Q: What does r2SCAN give for an O atom (bonded to 1 In and 2 Ga at 1.84 to 2.10 Å) in underdense amorphous InGaZnO4 of density 5.24 g/cm³ (defect-free, quenched sample 7) (remark: such values missed their lab check; a learned potential made the glass)?
A: The quadrupole coupling C_Q of ¹⁷O is 4.81 MHz and the field-gradient asymmetry η is 0.30.

Q: What does r2SCAN give for gold grain boundary diffusion in fcc copper at the Σ9 (221)[1-10] symmetric tilt GB (remark: this method missed its lab check)?
A: The activation energy including any defect formation (along [11-4]) is 1.10 eV.

Q: What does ωB97M-V//r²SCAN+rVV10 give for the etch step F2(g) → 2 F (together on a further Si), with the surface's Ge-Si and Si-F parted (the first reaction of F2 near the Ge-Si back bond of (*Si)GeF3; once the site has reacted with 2 F2) on Si0.5Ge0.5(100)-(2×1) surface, each dimer atom capped by one F (at a site where one Si atom starts bonded to Si at 2.35, Si at 2.37, Si at 2.37, Ge at 2.38 Å, 1.22 nm² cell) (remark: not checked against measurements; one random arrangement of the alloy)?
A: The adsorption energy before reaction (negative if bound) is -0.13 eV and the reaction energy (from the separated reactants to the product) is -7.00 eV.

Q: What does rev-vdW-DF2 give for the reaction Ru(cymene)(chd)* → Ru(cymene)* + chd* on Ru(10-15) (chd: 1,3-cyclohexadiene, cymene: p-cymene) (remark: this method puts whole depositions too far uphill)?
A: The reaction energy (each species adsorbed separately) is -0.77 eV.

Task: estimate the PBEsol result for the band of the bend of OH bonded to Si (the lower in wavenumber of 2 such; one mode per cell) at the reacting site before the step O-Hf(C5H5)(NMe2)2* → O-HfH(C5H5)(NMe2)* + MeN=CH2 (earlier: HfCp(NMe2)3 binds at O-H and loses NMe2 as HNMe2) on SiO2(101) (α-cristobalite, 4.9 single silanols/nm²) (1.6 nm² cell) (remark: such values missed their lab check in r2SCAN+rVV10).
Answer: harmonic wavenumber 1095 cm-1

Q: What does scalar-relativistic r²SCAN give for an isolated pair of neutral Pd and Cd atoms (lowest electronic state found, the interaction energy over the bare nuclei's repulsion) (remark: not checked against measurements)?
A: The screening function (0.35 Å apart) is 0.0947, the screening function (0.4 Å apart) is 0.0744, the screening function (0.45 Å apart) is 0.0602, the screening function (0.5 Å apart) is 0.0496, the screening function (0.6 Å apart) is 0.0340 and the screening function (0.7 Å apart) is 0.0226.

Task: estimate the RPBE ΔSCF on r²SCAN+rVV10 geometries result for a surface Ir atom (bonded to 9 Ir, and to Co of the adsorbate; 0.1 Å above the adsorbate-free surface's top heavy atom) beside intact adsorbed CoCp2 on bare Ir(111) (coverage 0.98 per nm²) (remark: its lab check passed, but had no case like this; partly dissociated, with a bond stretched by over 18%).
Answer: core-level Ir 4f7/2 binding energy (from the Fermi level, calibrated to one measured line) 60.37 eV and core-level Ir 4f7/2 binding-energy shift (relative to the substrate's own line) -0.44 eV

Task: estimate the transition-state theory with Eckart tunneling on r²SCAN-D4//ωB97X-D3(BJ) result for the gas-phase abstraction reaction of CoCl2 with CH3 to give CoCl and CH3Cl (remark: not checked against measurements; part of the path wasn't followed, so the barrier may be higher).
Answer: log10 of the rate constant in cm³ molecule⁻¹ s⁻¹ (100 °C, high-pressure limit) -20.1, log10 of the rate constant in cm³ molecule⁻¹ s⁻¹ (200 °C, high-pressure limit) -17.8, log10 of the rate constant in cm³ molecule⁻¹ s⁻¹ (300 °C, high-pressure limit) -16.3 and log10 of the rate constant in cm³ molecule⁻¹ s⁻¹ (400 °C, high-pressure limit) -15.3

Task: estimate the HSE06 result for V_O with 2 added F near the a-SiO2/a-InGaZnO4 interface (0.7 Å into the amorphous InGaZnO4 from interface 2) (remark: one site in one model; a lower structure may be missing; not checked against measurements).
Answer: binding energy (positive if bound) relative to 2 separate atoms of interstitial F 3.8 Å into the amorphous SiO2 (Fermi level at mid-gap of amorphous InGaZnO4) 3.68 eV and binding energy (positive if bound) relative to 2 separate atoms of interstitial F 3.8 Å into the amorphous SiO2 (Fermi level at the CBM of amorphous InGaZnO4) 3.68 eV

Task: estimate the r²SCAN-D4//ωB97X-D3(BJ) result for the gas-phase dipolar dissociation e⁻ + SH → S⁺ + H⁻ + e⁻ (remark: not checked against measurements).
Answer: thermochemical threshold energy at 0 K 13.37 eV

Q: What does PBE0-D3(BJ)/SMD//B3LYP-D4 give for the aqueous cleavage of the B-O bond of B(OH)2-OSi(OH)3 (a cluster model of borosilicate glass) by H2F3⁻ (3 further explicit waters, etchant at 1 mol/L, associative path) (remark: this method missed its lab check; the change with temperature is unreliable)?
A: The log10 of the Eyring rate per bond in s⁻¹ (80 °C, 1 mol/L of etchant) is 5.6.

Task: estimate the HSE06 result for Al on N's site in a stack of orthorhombic Hf0.5Zr0.5O2 between TiN(111) electrodes (in the electrode's outer plane at interface 1, at a site bonded to 6 Ti, 6.3×10¹³ per cm²) (remark: one site in one model; the defect moves or rebonds away from this site; includes another atom's leaving its site; includes a false magnetism of the electrode).
Answer: Bader charge of the Al atom 0.53 e